DFT results

wurtzite-kesterite Ag2ZnSiS4 | the RPA on formation and cohesion (on r2SCAN's orbitals) | cohesive energy in the random-phase approximation: 3.37 eV/atom | ACFDT-RPA formation energy: -0.62 eV/atom
Sm2ZrCo2Si3 [Cmcm, #63] | DFT-PBEsol | volume: 17.5 Å³/atom